Calculated properties

bare TiN(100), reaction Mo(PhEt)2 → Mo(PhEt)* + PhEt* (Mo(PhEt)2 = bis(ethylbenzene)molybdenum) at a full inhibitor layer of butylphosphonic acid (bound by BuPO3H2 → PC4H10O3* + ½ H2; 5.6 per nm²), 1.78 nm² cell, gas at 10 Pa
functional: transition-state theory on rev-vdW-DF2//r²SCAN+rVV10
remark: not checked against measurements; a surface atom is drawn up, over an unknown barrier; from a constrained structure, not a true saddle; its electronic state is in doubt; the inhibitors move aside, over an unknown barrier; with estimated vibrations
log10 of the forward rate constant from the adsorbed state (s⁻¹) at 250 °C: -95.4

hydroxylated α-Al2O3(0001) slab bearing 15.3 bridging OH per square nanometer of surface, band of the O-H stretch of hydrogen-bonded OH bonded to two Al (the 2nd highest in wavenumber of 4 such; 3 modes per cell) at the reacting site before the step O-H* + O-MoF5* → (O)2MoF4* + HF (earlier: MoF6 binds at O-H and loses F as HF), 1.4 nm² cell
functional: rev-vdW-DF2
⟨d⟩ of the stretching bonds: 0.973 Å

the reaction C2H6* → 2 CH3* on Mo(111)
functional: harmonic transition-state theory on rev-vdW-DF2
remark: this method missed its lab check on barriers
log₁₀ of the forward rate constant kf (s⁻¹) at 200 °C: -5.2
log₁₀ of the forward rate constant kf (s⁻¹) at 300 °C: -2.1
log₁₀ of the forward rate constant kf (s⁻¹) at 400 °C: 0.1
lg(k_rev/s⁻¹) at 300 °C, site-normalised, unit coverages: -5.7
log10 of the probability of reaction per surface impingement from the gas at 300 °C: -14.1

a-In–Ga–Zn–O with cation ratio In:Ga:Zn = 1:1:2, Ga atom (with a share of the trapped electrons; neighbours O at 1.88, 1.90 and 1.91 Å; nearest metal Zn at 2.68 Å; 1.43 Å from the defect) at an O vacancy (charge 0; the missing O was bonded to 1 Ga and 3 Zn; nearest metals Ga at 1.4 Å, Zn at 1.7 Å, Zn at 2.0 Å, Zn at 2.2 Å and In at 2.9 Å)
functional: DFT (r2SCAN)
remark: such values missed their lab check; a learned potential made the glass
NQCC C_Q for Ga-71: 10.7 MHz
asymmetry ηQ of the quadrupole coupling tensor: 0.15

gas-phase SH⁺ formation via e⁻ + Sc(SH)2 → Sc(SH) + SH⁺ + 2e⁻
functional: ωB97M-V//ωB97X-D3(BJ)
remark: not checked against measurements; a ground state's spin is unsure; spin-contaminated
thermodynamic threshold (T = 0 K): 14.12 eV

a-InGaZnO4 (6.9 OH/nm²), reaction MoO2Cl2 → MoO2Cl* + Cl* at a full inhibitor layer of butanethiol (bound by BuSH + OH* → C4H9S* + H2O; 5.2 per nm²), 1.16 nm² cell
functional: r²SCAN+rVV10
remark: not checked against measurements; an unconfirmed saddle; one patch of a glass that a learned potential made; the slab has a lower form
saddle-point energy relative to the isolated reactants: 0.09 eV
transition-state energy relative to the adsorbed state: 0.53 eV

aqueous cleavage of the Si-Si bond of SiH(OH)-SiH2 in the ring SiH(OH)(SiH2)3 (a cluster model of amorphous silicon) by HF2⁻, 3 further explicit waters, etchant at 1 mol/L, associative path
functional: PBE0-D3(BJ)/SMD//B3LYP-D4
remark: this method missed its lab check; the change with temperature is unreliable
common logarithm of the transition-state theory (TST) rate per bond per second in 1 molar etchant at 80 °C: 3.8

substrate-free 1L-GaS with one adsorbed Ni atom
functional: r²SCAN+rVV10
remark: not checked against measurements
E^f[D^0] with fcc Ni as the Ni reservoir: 1.92 eV

amorphous TiO2 (4.1 OH/nm²) after the reaction O-H* + Ru(PhEt)(Et-chd) → O-Ru(PhEt)(Et-chd·H)*, reaction Ru(PhEt)(Et-chd·H)* + H2 → RuH(PhEt)(Et-chd·H)* + H* (with that H on an atom that held the fragment), 1.46 nm² cell, gas at 10 Pa
functional: transition-state theory on optB88-vdW//r²SCAN+rVV10
remark: not checked against measurements; a lower path may exist; one patch of a glass that a learned potential made; the precursor's own reaction is doubtful; with estimated vibrations
log10 of the forward rate constant from the adsorbed state (s⁻¹) at 250 °C: -0.5

SiBrI2 on the Si-terminated (10-12) surface of NbSi2
functional: rev-vdW-DF2
shortest Si–Nb bond length between adsorbate and surface: 2.57 Å
shortest I–Si bond length between adsorbate and surface: 3.06 Å
shortest I–Nb bond length between adsorbate and surface: 3.10 Å
Br-Si bond length of the adsorbed species: 2.29 Å
longest Si-I bond length in the adsorbate: 2.71 Å

bulk cubic P-43m ZrO2
functional: r²SCAN on r²SCAN+rVV10 geometries
remark: not checked against measurements
energy above the bulk monoclinic (P21/c) polymorph: 112.2 meV per cation

MgAl2O4 spinel (space group Fd-3m), Fe on Mg's site
functional: DD-RSH-CAM
remark: this method missed its lab check on levels
photoluminescence linewidth at 300 K for recombination of a valence-band hole with the defect in charge state 0: 0.84 eV

MgO, nearest-neighbor Al_Mg–H_i pair, in its lowest form at each charge
functional: hybrid DFT (HSE06)
remark: the pair may not be bound; not checked against measurements
Fermi level above EV at which the stable charge state changes between +2 and 0, for a hydrostatic volume change of -1.5%: 4.364 eV
Fermi level above EV at which the stable charge state changes between +2 and 0, for a hydrostatic volume change of +1.5%: 4.300 eV
Ev-referenced +2/0 charge-state transition energy at -2% biaxial strain in the (001) plane, most favourable orientation: 4.253 eV
Ev-referenced +2/0 charge-state transition energy at +2% biaxial strain in the (001) plane, most favourable orientation: 4.202 eV
Fermi level above EV at which the stable charge state changes between +2 and 0, for the lowest-energy defect orientation at -1% strain under uniaxial stress along [110]: 4.305 eV
Fermi level above EV at which the stable charge state changes between +2 and 0, for the lowest-energy defect orientation at +1% strain under uniaxial stress along [110]: 4.267 eV

metathesis reaction AlCl3 + Al(C2H5)3 → Al(C2H5)Cl2 + Al(C2H5)2Cl in the gas phase
functional: PBE0-D3(BJ)//ωB97X-D3(BJ)
remark: not checked against measurements
ΔrH(298 K): -39.8 kJ mol⁻¹

stepped (000-1) surface of 4H-SiC (bilayer step height), all other surface sites capped by H, reaction SiH2(g) → SiH2* (addition to dangling bonds; the Si atom bridges the two sites) at two neighbouring atoms of a step's edge (bare Si and bare Si), 2.62 nm² cell
functional: rev-vdW-DF2//r²SCAN+rVV10
remark: r2SCAN+rVV10 missed its lab check on barriers; a spin crossing wasn't calculated; a structure isn't fully relaxed; its electronic state is in doubt; the saddle may be that of another motion
energy of the transition state above the separated reactants: -2.50 eV

a-SiO2 (4.1 OH/nm²), reaction phenol → OPh* + H* (by O-H scission, opening one of the surface's Si-O bonds), 1.45 nm² cell
functional: ωB97M-V//r²SCAN+rVV10
remark: r2SCAN+rVV10 missed its lab check on barriers; a lower path may exist; one patch of a glass that a learned potential made; the adsorbed and transition states count from slightly different forms of the surface; the slab has a lower form
transition-state energy relative to the adsorbed state: 1.70 eV

the gas-phase oxidative addition MoBr4 + H2 → MoH2Br4
functional: transition-state theory with Eckart tunneling on PBE0-D3(BJ)//ωB97X-D3(BJ)
remark: the same calculation in ωB97M-V missed its lab check on rates; part of the path wasn't followed, so the barrier may be higher; needs a change of spin, so may be far slower; may be far slower at low pressure; a path in another spin may be far faster
log10 k (k in cm³ molecule⁻¹ s⁻¹, 100 °C, singlet path, high-pressure limit): -35.9
log10 k (k in cm³ molecule⁻¹ s⁻¹, 200 °C, singlet path, high-pressure limit): -30.8
log10 k (k in cm³ molecule⁻¹ s⁻¹, 300 °C, singlet path, high-pressure limit): -27.5
log10 k (k in cm³ molecule⁻¹ s⁻¹, 400 °C, singlet path, high-pressure limit): -25.1

a-HfO2 (6.7 OH/nm²), reaction O-H* + MoO2Cl2 → O-MoO2Cl* + HCl at a full inhibitor layer of ethanol (bound by EtOH + OH* → C2H5O* + H2O; 5.9 per nm²), 1.19 nm² cell
functional: optB88-vdW//r²SCAN+rVV10
remark: not checked against measurements; a surface atom is drawn up, over an unknown barrier; from a constrained structure, not a true saddle; one patch of a glass that a learned potential made; the true top may be higher
saddle-point energy relative to the isolated reactants: 0.39 eV
transition-state energy relative to the adsorbed state: 1.08 eV
TS energy on the inhibited surface relative to that on the uninhibited surface, each at its best site: 1.35 eV

a-Si3N4 surface bearing 4.3 NH2 groups and 4.3 NH groups per nm², reaction N-H* + HfCp2Me2 → N-Hf(C5H5)2Me* + CH4 (HfCp2Me2 = bis(cyclopentadienyl)dimethylhafnium), 1.16 nm² cell
functional: HSE06-D3(BJ)//r²SCAN+rVV10
remark: not checked against measurements; its edge-sharing tetrahedra may be unusually reactive; one patch of a glass that a learned potential made; the slab has a lower form
ΔE_rxn (separated reactants → adsorbed products): -2.18 eV
reaction energy including product desorption, relative to the separated reactants: -1.97 eV
energy of desorption of the volatile product: 0.21 eV

gaseous ZnClI⁺, doublet, cation of: chloroiodozinc
functional: ωB97X-D3(BJ)
distance between Zn and Cl: 2.048 Å
distance between Zn and I: 2.535 Å
chlorine–zinc–iodine angle: 180 deg

a-In–Ga–Zn–O with cation ratio In:Ga:Zn = 3:1:2, O atom (neighbours Ga at 1.87 Å (which has 4 O), In at 2.17 Å (5 O), In at 2.21 Å (6 O); 2.96 Å from the defect) at an O vacancy (charge 0; the missing O was bonded to 1 In, 1 Ga and 2 Zn; nearest metals Ga at 1.7 Å, Zn at 1.8 Å, Zn at 1.9 Å, In at 2.6 Å and Ga at 3.3 Å)
functional: LAK with a full core hole on r²SCAN geometries
remark: such values missed their lab check; a learned potential made the glass
chemical shift of the O K absorption edge onset vs. the same atom with the defect absent: -0.22 eV
O K-edge NEXAFS centroid shift referenced to the same atom without the defect: -0.22 eV

isolated neutral Mg–Ru diatomic system, lowest electronic state found, relative to the separate atoms
functional: scalar-relativistic ωB97M-V
remark: not checked against measurements
potential energy of interaction with the atoms 1.1 Å apart: 57.97 eV
potential energy of interaction with the atoms 1.2 Å apart: 37.10 eV
potential energy of interaction with the atoms 1.3 Å apart: 24.16 eV
potential energy of interaction with the atoms 1.4 Å apart: 15.94 eV
potential energy of interaction with the atoms 1.5 Å apart: 10.23 eV
potential energy of interaction with the atoms 1.6 Å apart: 6.499 eV

OSG network (SiCOH) of composition Si27C18O45H54 with 1.5 silicon atoms per CH3 group, reaction Si-CH3 + H2S → Si-SH + CH4 of one molecule with one Si-CH3 bond, at one 1.83 Å bond picked as typical, with the attacked Si bonded to 3 O and 1 C, and the leaving C to 3 H and 1 Si at angles of 109°, 110° and 113° to the bond
functional: r²SCAN+rVV10
remark: this method missed its lab check on reaction energies; the glass is a bond-switching model
change in Gibbs free energy for reaction plus byproduct release to the gas at 1 bar per gaseous species and 25 °C: -0.51 eV
change in Gibbs free energy for reaction plus byproduct release to the gas at 1 bar per gaseous species and 400 °C: -0.40 eV
change in Gibbs free energy for reaction plus byproduct release to the gas at 1 bar per gaseous species and 900 °C: -0.25 eV

theta-Al2Cu (space group I4/mcm), r2SCAN structure
functional: HSE06 + Boltzmann transport with a constant relaxation time
remark: the same calculation in r2SCAN missed its lab check on Hall coefficients for a constant mean free path; a component's sign depends on the scattering that is assumed
ordinary Hall coefficient R0 at 295 K in a weak field parallel to a (negative for electron-like carriers): 0.709 ×10⁻¹⁰ m³/C
ordinary part of the weak-field Hall coefficient at 295 K for H//c (RH < 0 if electron-like): -0.235 ×10⁻¹⁰ m³/C
295 K ordinary Hall coeff. (low field, avg. over directions, − for electrons, + for holes): 0.394 ×10⁻¹⁰ m³/C

amorphous In2O3, hydroxyl's O at interstitial H (charge +1)
functional: LAK with a full core hole on r²SCAN geometries
remark: such values missed their lab check; a learned potential made the glass; some sites aren't minima in HSE06; some sites include a lasting rearrangement of the glass
O K-edge XAS centroid (528–548 eV, 1 eV broadening, calibrated to the measured ZnO peak, averaged over 16 sites): 539.11 eV
O K-edge XANES centroid energy (min. of 16 sites, range 528–548 eV, broadening 1 eV, calibrated to the expt. ZnO peak): 538.38 eV
normalized first moment of the O K-edge XAS over 528–548 eV (1 eV broadening, energy axis aligned to the experimental ZnO peak, highest of 16 sites): 539.88 eV
1σ scatter in the centre of gravity of the oxygen K-edge absorption among 16 sites: 0.35 eV
site-averaged O K-edge XANES centroid for O coordinated by 2 In (4 sites, range 528–548 eV, broadening 1 eV, aligned to the experimental ZnO peak): 538.90 eV
site-averaged O K-edge XANES centroid for O coordinated by 3 In (11 sites, range 528–548 eV, broadening 1 eV, aligned to the experimental ZnO peak): 539.18 eV

Hf3AlN (space group Cmcm), r2SCAN structure, axes a < c < b
functional: hybrid DFT (HSE06)
Sharvin conductance per unit area through the (001) plane: 0.407 ×10¹⁵ S/m²
Sharvin conductance per unit area through the (100) plane: 0.722 ×10¹⁵ S/m²
Sharvin conductance per unit area through the (010) plane: 0.210 ×10¹⁵ S/m²
Sharvin conductance per unit area through the (110) plane: 0.695 ×10¹⁵ S/m²
Sharvin conductance per unit area through the (101) plane: 0.690 ×10¹⁵ S/m²
Sharvin conductance per unit area through the (011) plane: 0.352 ×10¹⁵ S/m²

CaCu2Ge2 (space group I4/mmm), r2SCAN structure
functional: r²SCAN + SOC + Boltzmann transport with a constant mean free path
remark: the same calculation in r2SCAN missed its lab check
ordinary Hall coefficient R0 at 295 K in a weak field parallel to a (negative for electron-like carriers): 1.48 ×10⁻¹⁰ m³/C
ordinary part of the weak-field Hall coefficient at 295 K for H//c (RH < 0 if electron-like): 0.037 ×10⁻¹⁰ m³/C
295 K ordinary Hall coeff. (low field, avg. over directions, − for electrons, + for holes): 0.999 ×10⁻¹⁰ m³/C

SiMe3(NHSiMe3) adsorbed on hydroxylated bixbyite Y2O3(111), with 3.1 bridging OH per nm², coverage 0.52 per nm², intact
functional: RPBE-D3//r²SCAN+rVV10
remark: not checked against measurements
binding energy to the surface (negative if bound): -0.92 eV

polar o-phase (Pca21) HfO2 (111) layer between two grounded Si-terminated NiSi2 (111) contacts, 6 cation planes thick, fluorite-type NiSi2 strained to fit the film, abrupt single-domain model, polarization counted from cubic fluorite
functional: r²SCAN+rVV10
remark: not checked against measurements; the electrode is strained by up to 6.5%
Pz(mid-film structure) − Pz(cubic fluorite) at zero field: 37.0 μC/cm²
electric displacement field at the center of the film: 38.5 μC/cm²
strain normal to the interface at the film's mid-thickness, taking bulk with the same in-plane lattice as zero: 0.0 %

breaking of the Sn-O bond in a cluster model of SnO2, Sn(OH)3-OSn(OH)3, on reaction with HF in the aqueous phase, 2 further explicit waters, etchant at 1 mol/L, a path on which the metal first binds the new group
functional: ωB97M-V/C-PCM//B3LYP-D4
remark: this method missed its lab check; the metal has fewer neighbors than in many solids, so may react far more easily than its film; the metal may hold too few waters; ωB97M-V's barriers on metals are below measured ones; forms with a further bridge, which can be much lower, were left out
maximum Gibbs energy rise from the reactants or any minimum to a later transition state at 25 °C: 47.5 kJ mol⁻¹
common logarithm of the transition-state theory (TST) rate per bond per second in 1 molar etchant at 25 °C: 4.5

individual Cu ad-atom on Cu(111) whose topmost layer has one in four atoms replaced by Mn
functional: r²SCAN+rVV10
remark: not checked against measurements; the added element's arrangement is assumed
hopping diffusion barrier E_hop along the lowest-barrier direction: 0.411 eV

Cu substituted at the Ta position in non-crystalline Ta4N5, mean over sites
functional: RPBE on r²SCAN geometries
remark: not checked against measurements; a learned potential made the glass
E_sub with μ_Cu and μ_Ta set to the bulk elements: 1.80 eV